Calculated properties

With r²SCAN+rVV10, we obtain for one Na atom on free-standing monolayer 1H-WSe2 with O in place of one Se of the upper face (where it lands from below) (remark: the spin state depends on the k-mesh) a Hirshfeld moment on Na of 0.00 μB and a M_tot of 1 μB.
With RPBE ΔSCF on r²SCAN+rVV10 geometries, we obtain for a C atom (in C2H6Ga; bonded to 3 H and Ga) of the adsorbed product of the step GaMe3 → GaMe2* + Me* on adsorbate-free Mo(110) (adsorption density 0.89 nm⁻²) (remark: not checked against measurements; the product may have lower forms) an EB(C 1s) + Φ(adsorbate-free surface) − EB(C 1s, C bonded to 3 H and Ga in gas-phase GaMe3) of -1.58 eV.
With r²SCAN, we obtain for a defect pair of a scandium dopant on a silicon site and hydrogen at an interstitial site in 4H-SiC (space group P6₃mc) (4H polytype, charge 0, Cs symmetry, local vibrational mode: the 4th highest of 4, mostly of atoms other than the defect's H, in a phonon gap) a squared amplitude of the normalized mass-weighted eigenvector on a C atom 1.08 Å from the defect H of 0.64, a fraction of the mode's kinetic energy on a nearby Sc atom of 0.08 and a mode kinetic energy fraction on the defect H of 0.05.
With r²SCAN+rVV10, we obtain for one Mo atom on free-standing pristine monolayer InSe (remark: not checked against measurements; the top is a crossing of two electronic states; a trap on the path costs more to leave; the highest hop lies on one face, not in the crossing; assumes that the spin changes freely) a penetration barrier through the sheet from the landing site of 0.23 eV.
Calculations on anatase TiO2 with 1 In for Ti and 1 interstitial H in 8 formula units (lowest arrangement found, stress-free, space group Cm, the ideal anatase cell's axes a ≤ b, single domain at 0 K and fixed strain) with r²SCAN+rVV10 with PBEsol's Born charges and ε∞ (remark: this method missed its lab check) yield a relative permittivity εr in the a direction from the D–E chord between ±1 MV/cm of 71.0, a polarization change ΔP along a under 1 MV/cm applied in the dielectrically stiffer sense of 6.20 μC/cm2, an energy storage density at 1 MV/cm along the a axis, in the stiffer sense of 2.98 J/cm³, a change in a-axis polarization from 0 to 1 MV/cm for the field polarity with the larger response of 6.20 μC/cm2 and an energy storage density at 1 MV/cm along the a axis, in the softer sense of 2.99 J/cm³.
With CCSD(T)//ωB97X-D3(BJ), we obtain for the gas-phase dissociation GeH2(PMe3) → GeH(PMe3) + H (remark: not checked against measurements) a BDE at 0 K of 2.97 eV.
Calculations on an O atom (bonded to 1 In and 2 Ga; 3.25 Å from the defect) at an O vacancy holding one H (charge -1; as H on metal; the missing O was bonded to 2 In and 1 Zn; nearest metals In at 1.9 Å, Zn at 2.2 Å, In at 2.2 Å, Ga at 3.3 Å and Ga at 3.6 Å) in amorphous InGaZnO4 with r²SCAN (remark: such values missed their lab check; a learned potential made the glass; it may ionize in a larger cell; metals trap two of the electrons, and in HSE06 such forms are almost never as stable as charge +1; includes a lasting rearrangement of the glass) yield a ¹⁷O quadrupole coupling constant (C_Q) of 4.98 MHz and an EFG asymmetry parameter η of 0.22.
Calculations on Si–C bond cleavage by aqueous OH⁻ in the low-k organosilicate cluster model SiF₃-CH₃ (2 additional explicit H₂O, etchant at 1 mol L⁻¹, associative reaction path) with ωB97M-V/C-PCM//B3LYP-D4 (remark: this method missed its lab check; the change with temperature is unreliable) yield a log10 of the pseudo-first-order Eyring rate constant per bond in s⁻¹ at 80 °C and 1 mol/L etchant of -8.4.
With PBE0-D3(BJ)/SMD//B3LYP-D4, we obtain for the aqueous cleavage of the Si-O bond of Si(OH)3-OAl(OH)3⁻ (a cluster model of a silicate of Al) by F⁻ (1 M etchant, 3 more waters treated explicitly, associative channel, distinct from the lowest-lying path found) (remark: this method missed its lab check; continuum solvation is poor at so high a charge; the metal has fewer neighbors than in many solids, so may react far more easily than its film; the metal may hold too few waters; forms with a further bridge, which can be much lower, were left out) a ΔG‡ at 25 °C (maximum rise in G from the reactants or any prior minimum) of 103.1 kJ/mol.
With HSE06, we obtain for a regular Si-N bond near the interface of Si3N4 on the polar faces of GaN (1.1 Å into the amorphous Si3N4 from interface 2, the N face, (000-1), of GaN against Si3N4, total charge 0, reaction: Si-N + H2O → Si-OH + H-N) (remark: one path at one site in one model; the bonds that change differ from those named; an end point may not be fully relaxed; may include a change elsewhere in the stack; a higher saddle may be missing; more than one step, with one saddle converged; not checked against measurements) a forward reaction barrier of 1.58 eV.
Calculations on the aqueous equilibrium [Ru(CH3N5)(OH)(H2O)4]²⁺ ⇌ [Ru(CH3N5)(OH)2(H2O)3]⁺ + H⁺ (ligand, in any protonation state: 5-aminotetrazolate) with PBE0-D3(BJ)/SMD//B3LYP-D4 with no outer waters and a literature proton hydration energy (remark: the same calculation in ωB97M-V/SMD missed its lab check; the method's mean absolute error on like measurements is 4.1 log units) yield an ionisation constant pKa at 25 °C of 0.4.
Calculations on Y3Pt2Ga9 (space group Immm) (r2SCAN structure, axes a < b < c) with r²SCAN with spin–orbit coupling + Boltzmann transport with a constant mean free path (remark: the same calculation in r2SCAN missed its lab check; a component's sign depends on the scattering that is assumed; so anisotropic that a polycrystal's value can lie far from the mean) yield a weak-field ordinary Hall coefficient at 295 K with the magnetic field along the a axis of 4.28 ×10⁻¹⁰ m³/C, a 295 K ordinary Hall coeff. (low field, B along b, − for electrons, + for holes) of 1.71 ×10⁻¹⁰ m³/C, a normal Hall coefficient at 295 K in a weak magnetic field parallel to c (negative for n-type conduction) of -0.805 ×10⁻¹⁰ m³/C and a direction-averaged initial slope dρ_H/dB of the ordinary Hall resistivity at 295 K (negative if electron-like) of 1.73 ×10⁻¹⁰ m³/C.
Calculations on a Si dangling bond (backed by three C) near the interface of SiO2 on the polar faces of 4H-SiC (0.8 Å into the 4H-SiC from interface 1, the Si face, (0001), of 4H-SiC against SiO2, total charge 0, reaction: Si• + HF → Si-F + H) with RPBE (remark: one path at one site in one model; the released atom ends up bonded, not free; more than one step, with one saddle converged; not checked against measurements) yield an ETS relative to neutral DB + HF(g) of 1.46 eV.
With HSE06 ΔSCF on r²SCAN+rVV10 geometries, we obtain for an Al atom (bonded to 2 C and Cl, and to 3 O of the surface) of intact adsorbed AlMe2Cl on clean α-Al₂O₃(0001) (adsorption density 0.73 nm⁻²) (remark: not checked against measurements) a chemical shift of the aluminum 2p3/2 binding energy relative to aluminum bound to 2 C and Cl in vapour-phase dimethylaluminium chloride of -0.42 eV.
Calculations on the breaking of the Si-Ge bond in a cluster model of SiGe, SiH(GeH₃)(SiH₃)-GeH₃, on reaction with OH⁻ in the aqueous phase (direct mechanism with no adduct intermediate, 3 additional explicit waters, etchant concentration 1 mol/L) with PBE0-D3(BJ)/SMD//B3LYP-D4 (remark: this method missed its lab check) yield a Gibbs free energy of association of the separated reactants into the reactant complex at 25 °C of 28.5 kJ/mol, a relative free energy of the first TS at 25 °C (Si–O formation, Si–Ge rupture and H transfer, separated reactants taken as zero) of 71.7 kJ/mol, an intermediate free energy referenced to the free reactants (bond broken, entering group bonded to the centre, 25 °C) of 33.2 kJ/mol, a Gibbs free energy of the second transition state (H transfer) relative to the separated reactants at 25 °C of 37.0 kJ/mol and a G(product complex) − G(separated reactants) at 25 °C of -25.9 kJ/mol.
Calculations on a shorted capacitor of wurtzite Al0.67Sc0.33N (0001) between Ti-ended TiN(111) electrodes (8 cation planes thick, ordered alloy with zigzag chains of the rarer cation, rock-salt TiN strained to fit the film, single domain, with 1/3 N added for each outermost cation at its top interface, polarized away from the top interface) with PBEsol on r²SCAN+rVV10 geometries (remark: the same calculation in HSE06 missed its lab check; the electrode is strained by up to 5.6%; an interface reacted; carriers spilled into the film in r2SCAN+rVV10, so barriers and fields reflect a pinned band edge, not the interface) yield an n-type Schottky barrier with polarisation pointing away from the interface of -0.42 eV, a conduction-band offset from the electrode Fermi level (P toward the interface) of 1.57 eV, a p-type SBH (polarization away from the interface) of 3.39 eV and a Schottky barrier for holes ΦBp (P toward the contact) of 1.40 eV.
With LAK on r²SCAN geometries, we obtain for a Ga atom (bonded to 4 O; 3.55 Å from the defect) at interstitial H (charge -1; as a hydroxyl; nearest metals Ga at 2.5 Å, Ga at 2.5 Å, Ga at 2.6 Å, Ga at 2.7 Å and Ga at 2.7 Å) in amorphous Ga2O3 (remark: such values missed their lab check; a learned potential made the glass; metals trap two of the electrons, and in HSE06 such forms are almost never as stable as charge +1; includes a lasting rearrangement of the glass) a ⁷¹Ga C_Q of 11.6 MHz.
With r²SCAN, we obtain for a Ga atom (bonded to 5 O and 1 H; to 4 O without the defect; 1.70 Å from the defect) at an O vacancy holding one H (charge -1; as H on metal; the missing O was bonded to 3 Ga; nearest metals Ga at 1.3 Å, Ga at 2.0 Å, Ga at 2.4 Å, Ga at 3.0 Å and Ga at 3.5 Å) in amorphous Ga-Zn oxide (Ga:Zn = 5:1) (remark: such values missed their lab check; a learned potential made the glass; metals trap two of the electrons, and in HSE06 such forms are almost never as stable as charge +1) a ⁷¹Ga C_Q of -22.4 MHz and an EFG asymmetry parameter η of 0.41.
With ωB97M-V/SMD//B3LYP-D4, we obtain for the aqueous wet-etch step in which two HF together break the Si-O bond of the SiO₂ model Si(OH)F₂-OSiH₃ (extra explicit H2O: 3, etchant: 1 mol/L, preassociated, mechanism: associative) (remark: this method missed its lab check; the change with temperature is unreliable) a ΔG‡ at 80 °C (maximum rise in G from the reactants or any prior minimum) of 46.9 kJ/mol and a base-10 logarithm of the per-bond Eyring rate in s⁻¹ at 80 °C and a pre-associated etchant concentration of 1 mol L⁻¹ of 5.9.
With r²SCAN ΔSCF on r²SCAN+rVV10 geometries, we obtain for an F atom (bonded to Si of the surface) of reacted GeF4 (split into F3GeHO (with OH from the slab, with no bond to the surface) and F (on Si)) on hydroxylated α-cristobalite SiO₂(101) (single silanols, 4.9 OH/nm²) (adsorption density 0.61 nm⁻²) (remark: its lab check passed, but had no case like this; other products may be lower) a F 1s binding energy (referenced to the vacuum level of the adsorbate-free surface, calibrated to one measured line) of 692.57 eV.
Calculations on polar orthorhombic (Pca21) ZrO2 with Nd on 6.25% of the cation sites and compensating vacancies on 1.56% of the O sites (stress-free, one quasi-random Zr30Nd2O63 cell) with r²SCAN+rVV10 (remark: not checked against measurements) yield an a of 5.295 angstrom, a unit-cell edge b of 5.083 angstrom and a c of 5.121 angstrom.
Calculations on Zr₂Zn (space group I4/mmm) with rev-vdW-DF2 (remark: not checked against measurements; has imaginary modes) yield a heat of formation at 298 K from harmonic phonons of -0.183 eV per atom.
Calculations on the reaction COH* → CO* + H* on Si-terminated CoSi2(111) with RPBE//rev-vdW-DF2 yield a forward activation barrier from the adsorbed reactant of 0.59 eV.
With PBEsol at r²SCAN's lattice, we obtain for B on Si's site next to N on Si's site in diamond cubic Si (space group Fd-3m) (charge -1, C3v symmetry) an average N–Si bond length (3 bonds of the defect N, 64-site supercell, single k-point) of 1.846 angstrom and an average B–Si bond length (3 bonds of the defect B, 64-site supercell, single k-point) of 2.014 angstrom.